Simulation summary

We ran DFT-HSE06 on Pb substituting for Sb in Zr5Sb3As [P63/mcm] (1 in 12) and found that its energy of substitution is 0.80 eV.

We ran DFT-HSE06 on SrCa2Ir(001) surface [Cmcm] (film 13.8 angstroms in thickness) and found that its calculated bandgap energy is 0.00 eV.

We ran DFT-PBEsol on Ta2VO6(11-20) surface [P-31m] (film 7.7 angstroms in thickness) and found that its magnetic moment per atom is 0.26 Bohr magnetons per atom.

When Mn3Co2Pt2Ni5 [Pm] is calculated with DFT-PBEsol, the average DOS within approximately ±0.4 eV of the Fermi level is 1.273 states/eV per atom, the spin polarization near E_F is 18.45 % and the largest local spin magnetic moment μ_spin is 2.968 Bohr magnetons.

We ran r2SCAN+rVV10 on LaCu2Sb2Se2O4 [Fmmm] and found that its length of lattice vector a is 5.435 angstrom, its lattice parameter b is 5.437 angstrom and its unit-cell parameter c is 24.72 angstrom.

When the Ga_Al^{×} defect in InGa3Al2P6 [C222] (24-atom supercell, referenced to the pure elements) is calculated with DFT-HSE06 (remark: doubtful: it includes the strain energy of another functional's geometry), the defect formation enthalpy ΔH_f is 0.45 eV.

We ran DD-RSH-CAM on AlSBr [C2/m] and found that its calculated max. energy gap near E_F is 5.527 eV and its calculated energy of the lowest unoccupied state relative to the highest occupied state is 5.527 eV.

When Bi substituting for Ti (next to 2 C and 4 N) in TiHfCN [Pmm2] (1 in 8) is calculated with HSEsol, the average DOS within approximately ±0.4 eV of the Fermi level is 0.173 states/eV per atom.

We ran DFT-PBEsol on TiTaNbRh(110) surface [P4mm] (film 9.0 angstroms in thickness) and found that its WF is 4.37 eV.

In experiments on undoped K2CdSnS4 (monoclinic), the band gap is 2.2 eV. When a neutral K interstitial in K2CdSnS4 [C2] (32-atom cell) is calculated with BEEF-vdW (remark: doubtful: the moment doesn't fit the electron count, so bands are partly filled on this k-mesh), the calculated max. energy gap near E_F is 1.531 eV and the calculated energy of the lowest unoccupied state relative to the highest occupied state is 0.000 eV.

When Li4Sr3Ge2N6 [C2/m] is calculated with SCAN0, the calculated max. energy gap near E_F is 4.442 eV and the calculated energy of the lowest unoccupied state relative to the highest occupied state is 4.442 eV.

We ran DFT-HSE06 on the (010) surface of KSr2RuO5 [Immm] (6.1 Å film) (remark: not the ground state) and found that its ionization potential (IP) is 5.22 eV.

When Ni substituting for Zn in CaZn [R-3m] (1 in 14) is calculated with HSE03, the average DOS within approximately ±0.4 eV of the Fermi level is 0.667 states/eV per atom.

When ScInAl [P-6m2] is calculated with DFT-HSE06, the average DOS within approximately ±0.4 eV of the Fermi level is 0.353 states/eV per atom.

When the (11-20) surface of Ti3MoC3N [R3m] (7.6 Å film) is calculated with r2SCAN+SOC (remark: doubtful: it includes the strain energy of another functional's geometry), the specific surface energy is 3.25 J/m2.

When Hg2Zn3S4Se(100) surface [I-4m2] (film 3.9 angstroms in thickness) is calculated with DFT-HSE06, the ionization potential (IP) is 6.24 eV.

When ZrTaSi(001) surface [I4/mmm] (film 14.6 angstroms in thickness) is calculated with DFT-HSE06 (remark: doubtful), the average DOS within approximately ±0.2 eV of the Fermi level is 0.422 states/eV per atom.

When LaRhIn2(001) surface [Cmcm] (film 15.8 angstroms in thickness) is calculated with DFT-PBEsol, the average DOS within approximately ±0.2 eV of the Fermi level is 0.566 states/eV per atom.

We ran rVV10 on the Y_In defect in Bi2Te3-type In2Te3 (1 of 14 replaced) (remark: doubtful: it relaxed to a cell whose proportions differ from the given one's by over 8%) and found that its energy of substitution is -2.36 eV.

When the (110) surface of Ti3TaNb [C2/m] (12.8 Å film) is calculated with DFT-HSE06 (remark: doubtful: it includes the strain energy of another functional's geometry), the specific surface energy is 2.27 J/m2.

In the lab, Al2Se3 (phase not stated) shows a formation enthalpy of -135 kcal/mol (298 K). We ran DFT-HSE06 on Al2Se3 [I41md] and found that its formation energy from the elements is -1.00 eV per atom.

We ran MGGAC on PtPdTeSe3(010) surface [Pc] (film 12.0 angstroms in thickness) and found that its WF is 4.93 eV.

We ran DFT-HSE06 on Sr substituting for Rb in RbTe [Pbam] (1 in 16) (remark: doubtful: a missing or small moment may come from starting with too little spin, or none) and found that its calculated energy of the lowest unoccupied state relative to the highest occupied state is 0.000 eV.

When RuRhAl12 [Amm2] is calculated with DFT-r2SCAN, the length of lattice vector a is 8.933 angstrom, the lattice parameter b is 7.434 angstrom and the unit-cell parameter c is 6.535 angstrom.